Zr-for-Ti substitution in amorphous TiSi, arithmetic mean over sites | r2SCAN meta-GGA (remark: not checked against measurements; a learned potential made the glass) | E_sub with μ_Zr and μ_Ti set to the bulk elements -0.09 eV
one antimony atom replacing a host atom 2.0 Å beneath the (111) face of ferromagnetic nickel | rev-vdW-DF2 (remark: this method missed its lab check on pure metals) | substitution energy ΔE_sub (Sb source: SbH3 gas minus 3/2 H2, Ni sink: bulk ferromagnetic Ni) -1.43 eV | energy of the impurity at this site relative to the same kind of site 4.0 Å deep (negative means more stable here) 0.00 eV
one substitutional Mo at a first-layer Si site on Si/Ti-terminated TiSi2(131) (C54 structure), lattice constants ordered a < b < c | RPBE on rescaled rev-vdW-DF2 geometries (remark: the same calculation in rev-vdW-DF2 missed its lab check on pure metals) | formation energy of substitutional Mo on the Si site (referenced to the elemental solids) 1.62 eV | energy of the impurity at this site relative to the same kind of site 4.6 Å deep (negative means more stable here) -0.02 eV
Ni in place of one Ru atom in the top plane of the Ru(10-11) surface | RPBE on rescaled rev-vdW-DF2 geometries (remark: the same calculation in rev-vdW-DF2 missed its lab check on pure metals) | Ni-for-Ru replacement energy (reference states: ferromagnetic solid for Ni, elemental solid for Ru) -0.25 eV | energy of the impurity at this site relative to the same kind of site 4.4 Å deep (negative means more stable here) -0.59 eV
substitutional S at the Si site 0.4 Å below the Sc-terminated ScSi(010) surface, lattice constants c < a < b, S shifts off the site in the relaxed structure | rev-vdW-DF2 (remark: this method missed its lab check on pure metals) | substitutional formation energy E_f (μ_S from gaseous H2S minus H2, μ_Si from bulk solid Si) -1.85 eV
Sc_Mo defect 2.4 Å beneath the Si-terminated hexagonal MoSi2(10-11) surface | RPBE on rescaled rev-vdW-DF2 geometries (remark: the same calculation in rev-vdW-DF2 missed its lab check on pure metals) | formation energy of substitutional Sc on the Mo site (referenced to the elemental solids) 0.65 eV | energy of the impurity at this site relative to the same kind of site 4.6 Å deep (negative means more stable here) 0.01 eV
Nb in place of one Rh atom in the top plane of the Rh(111) surface | RPBE on rescaled rev-vdW-DF2 geometries (remark: the same calculation in rev-vdW-DF2 missed its lab check on pure metals) | formation energy of substitutional Nb on the Rh site (referenced to the elemental solids) -1.55 eV | energy of the impurity at this site relative to the same kind of site 4.3 Å deep (negative means more stable here) 0.30 eV
substitutional Sc on one Si site 4.1 Å below the Si-terminated NbSi2(10-12) surface | BEEF-vdW on rescaled rev-vdW-DF2 geometries (remark: the same calculation in rev-vdW-DF2 missed its lab check on pure metals) | formation energy of substitutional Sc on the Si site (referenced to the elemental solids) 1.30 eV
substitutional Nb at a lattice site 4.6 Å below the stepped Ir(211) surface | r²SCAN+rVV10 on rescaled rev-vdW-DF2 geometries (remark: the same calculation in rev-vdW-DF2 missed its lab check on pure metals) | formation energy of substitutional Nb on the Ir site (referenced to the elemental solids) -1.98 eV
Pt-for-Nb substitution in amorphous NbN, arithmetic mean over sites | r2SCAN meta-GGA (remark: not checked against measurements; a learned potential made the glass) | E_sub with μ_Pt and μ_Nb set to the bulk elements 2.20 eV
Zn-for-Ti substitution in amorphous Ti38B25N37, arithmetic mean over sites | RPBE on r²SCAN geometries (remark: not checked against measurements; a learned potential made the glass) | E_sub with μ_Zn and μ_Ti set to the bulk elements 2.88 eV
Ru in place of one Ti atom 4.2 Å below the TiN(100) surface | rev-vdW-DF2 (remark: this method missed its lab check on pure metals) | formation energy of substitutional Ru on the Ti site (referenced to the elemental solids) 5.31 eV